First-principles data

At the HISS+SOC level, TiSb4 (space group Ibam) shows a calculated band gap of 0.00 eV. When BaTiO3 (P4mm) is measured, the band gap is 3.2 eV (undoped). At the DD-RSH-CAM level, tetragonal BaTiO3 shows a calculated band gap of 4.40 eV. At the PBEsol level, L12 Fe3Ge (spins up-up-down) (remark: doubtful) shows a mean density of states in a window of roughly ±0.2 eV centred on EF of 1.670 states/eV per atom and an energy relative to the FM-initialized state of 193.6 meV per Fe atom. At the TM level, Sm3S4 (space group I-43d) (on the lattice of La3S4) shows a net magnetization of 2.29 Bohr magnetons per atom. According to HSE06, Y4CNS2 (space group P2/m) (-0.8% biaxial strain in the (001) plane) has a mean density of states in a window of roughly ±0.2 eV centred on EF of 0.192 states/eV per atom, a strain-induced change in total energy of 1.912 meV/atom and a mean in-plane stress σ∥ (positive = tensile) of -2.087 GPa. At the rev-vdW-DF2 level, Sn2PtTe6 (space group P-3m1) (-2.4% biaxial strain in the (10-10) plane) shows a mean density of states in a window of roughly ±0.2 eV centred on EF of 0.514 states/eV per atom and a mean in-plane stress σ∥ (positive = tensile) of -1.744 GPa. At the r2SCAN level, LuFeSi (space group I4/mmm) (remark: doubtful: it relaxed to a cell whose proportions differ from the given one's by over 8%) shows a calculated band gap of 0.00 eV. According to MGGAC, Rb3NbSe3Te (space group Cmc2_1) (Cm order with 40% unlike pairs) has an effective mass of electrons of 1.20 mₑ. According to r2SCAN, GaAl5P5N (space group P3m1) has a hole effective mass (harmonic mean over directions) of 0.361 mₑ. At the HSE06+D3(BJ) level, laitakarite (Bi4Se3) (space group R-3m) (+1% biaxial strain in the (10-10) plane) shows a strain-induced change in total energy of 1.279 meV/atom and a mean in-plane stress σ∥ (positive = tensile) of 0.719 GPa. According to SevenNet-l3i5 (machine-learned potential), ordered NbPd2In0.5Ga0.5 (space group Pmmm) (+2.25% shear strain between [001] and [100]) has a strain-induced change in total energy of 1.010 meV/atom and a shear component of the stress tensor of 0.857 GPa. At the GW (G0W0 from HSE06) level, W3MoO12 (space group I4mm) shows a calculated lowest direct band-gap energy E_dir of 1.444 eV.